First-principles data

## β-bismuth niobate
r2SCAN results
density ρ: 7.36 g/cm^3
E<sub>compound</sub> − E<sub>competing</sub> phases: 7 meV atom⁻¹
cohesive energy per atom: 5.62 eV/atom
expt.: BiNbO4 (phase not stated): density 7.297 g/cm³ (from XRD lattice parameters)

## cubic NiIn<sub>8</sub>Te<sub>6</sub> (space group Fm-3m)
r2SCAN results
density ρ: 6.01 g/cm^3
E<sub>compound</sub> − E<sub>competing</sub> phases: 189 meV atom⁻¹
cohesive energy per atom: 2.73 eV/atom
DOS at the Fermi level: 0.39 per eV per atom

## monoclinic MgAu<sub>2</sub>HfO<sub>4</sub> (space group P2/c)
r2SCAN results
density ρ: 10.14 g/cm^3
E<sub>compound</sub> − E<sub>competing</sub> phases: 65 meV atom⁻¹
cohesive energy per atom: 5.43 eV/atom

## trigonal Mg<sub>2</sub>RuBr<sub>6</sub> (space group P-31m)
r2SCAN results
density ρ: 4.31 g/cm^3
E<sub>compound</sub> − E<sub>competing</sub> phases: 43 meV atom⁻¹
cohesive energy per atom: 3.20 eV/atom

## tetragonal CsW<sub>4</sub>Ni<sub>20</sub>Cu<sub>4</sub>Te<sub>4</sub> (space group P4/mmm)
r²SCAN+rVV10 results
density ρ: 9.13 g/cm^3
E<sub>compound</sub> − E<sub>competing</sub> phases: 55 meV atom⁻¹
cohesive energy per atom: 4.91 eV/atom
DOS at the Fermi level: 0.86 per eV per atom

## orthorhombic strontium indium sulfide (SrIn<sub>2</sub>S<sub>4</sub>) (space group Fddd)
r²SCAN+rVV10 results
density ρ: 4.11 g/cm^3
cohesive energy per atom: 4.09 eV/atom

## rhombohedral Ti<sub>3</sub>B<sub>4</sub>C<sub>2</sub> (space group R-3m)
r2SCAN results
density ρ: 4.34 g/cm^3
cohesive energy per atom: 6.69 eV/atom
DOS at the Fermi level: 0.143 per eV per atom

## rhombohedral Ca<sub>6</sub>MgCu<sub>22</sub> (space group R3m)
r2SCAN results
density ρ: 6.09 g/cm^3
E<sub>compound</sub> − E<sub>competing</sub> phases: 42 meV atom⁻¹
cohesive energy per atom: 3.52 eV/atom
DOS at the Fermi level: 0.35 per eV per atom

## trigonal MgSb<sub>2</sub>Te<sub>2</sub> (space group P-3m1)
r²SCAN+rVV10 results
density ρ: 5.83 g/cm^3
cohesive energy per atom: 2.91 eV/atom
DOS at the Fermi level: 0.04 per eV per atom

## orthorhombic Zr<sub>2</sub>N<sub>2</sub>Po (space group Pnma)
r²SCAN+rVV10 results
density ρ: 7.37 g/cm^3
E<sub>compound</sub> − E<sub>competing</sub> phases: 48 meV atom⁻¹
cohesive energy per atom: 6.38 eV/atom

## NaReN2 (space group P21/m)
r2SCAN results
density ρ: 9.17 g/cm^3
E<sub>compound</sub> − E<sub>competing</sub> phases: 233 meV atom⁻¹
cohesive energy per atom: 4.78 eV/atom
DOS at the Fermi level: 0.19 per eV per atom

## LiPaO3 (space group R-3c)
r2SCAN results
density ρ: 7.19 g/cm^3
cohesive energy per atom: 6.66 eV/atom

## rhombohedral Sn<sub>4</sub>SbTe<sub>2</sub> (space group R-3m)
r2SCAN results
density ρ: 6.24 g/cm^3
E<sub>compound</sub> − E<sub>competing</sub> phases: 18 meV atom⁻¹
cohesive energy per atom: 3.01 eV/atom
DOS at the Fermi level: 0.13 per eV per atom

## tetragonal thallium indium ditelluride
r2SCAN results
density ρ: 6.99 g/cm^3
E<sub>compound</sub> − E<sub>competing</sub> phases: -72 meV atom⁻¹
cohesive energy per atom: 2.75 eV/atom

## rhombohedral Sc<sub>6</sub>IrO<sub>12</sub> (space group R-3)
r2SCAN results
density ρ: 5.06 g/cm^3
E<sub>compound</sub> − E<sub>competing</sub> phases: 4 meV atom⁻¹
cohesive energy per atom: 6.63 eV/atom

## monoclinic sodium orthoniobate (Na<sub>3</sub>NbO<sub>4</sub>) (space group C2/m)
r2SCAN results
density ρ: 3.87 g/cm^3
E<sub>compound</sub> − E<sub>competing</sub> phases: -106 meV atom⁻¹
cohesive energy per atom: 5.07 eV/atom
expt.: density 3.84 g/cm³ (form A, monoclinic, X-ray density, Z = 8, X-ray powder diffraction)